{"formula": "Pb₃ZrTi₂O₉", "sg": "Cmmm, #65", "xc": "LAK", "remark": "doubtful: it includes the strain energy of another functional's geometry", "ΔHf [eV per atom]": -2.7}
{"formula": "HfWO4", "sg": "Pmmm", "xc": "DFT-LDA", "remark": "doubtful: it includes the strain energy of another functional's geometry", "ΔHf [eV per atom]": -3.0}
{"formula": "Au₄InSn", "sg": "R3, #146", "xc": "PET-OMat-S (machine-learned potential)", "ΔHf [eV per atom]": -0.1}
{"formula": "Ga₂AlP₃", "sg": "P3m1, #156", "xc": "r2SCAN meta-GGA", "ΔHf [eV per atom]": -0.6}
{"formula": "PtSn₄", "sg": "Ccce, #68", "xc": "r2SCAN meta-GGA", "ΔHf [eV per atom]": -0.2}
{"formula": "BiAlO₃", "sg": "R32, #155", "xc": "DFT-LDA", "remark": "doubtful: it includes the strain energy of another functional's geometry", "ΔHf [eV per atom]": -2.0}
{"formula": "HfZrSe4", "sg": "P-4m2", "xc": "SCAN", "ΔHf [eV per atom]": -1.2}
{"formula": "L10 CoPt", "sg": "P4/mmm, #123", "xc": "DFT (PBEsol)", "ΔHf [eV per atom]": -0.1}
{"formula": "SiSn", "sg": "P3m1, #156", "xc": "PET-OMAD-S (machine-learned potential)", "ΔHf [eV per atom]": 0.1}
{"formula": "SnMgS₂", "sg": "I4mm, #107", "xc": "MACE-MPA-0+D3(BJ) (machine-learned potential)", "ΔHf [eV per atom]": -0.9}
{"formula": "Ga5As4Sb", "sg": "R3m", "xc": "DFT (PBE)", "ΔHf [eV per atom]": -0.3}
{"formula": "Pb2SSe", "sg": "Pmm2", "xc": "DFT (PBE)", "ΔHf [eV per atom]": -0.5}